Calculated properties

PBEsol ΔSCF on r²SCAN+rVV10 geometries run on clean (-111)-oriented monoclinic HfO2 surface, Cl atom (bonded to 2 Hf of the surface) of reacted SOCl2 (split into ClOS (on Hf and O) and Cl (on Hf)), θ = 0.76 nm⁻² (remark: not checked against measurements; other products may be lower) finished: Cl 2p3/2 core-electron binding energy shift (ΔCEBE) relative to Cl bound to S in an isolated SOCl2 molecule = -2.77 eV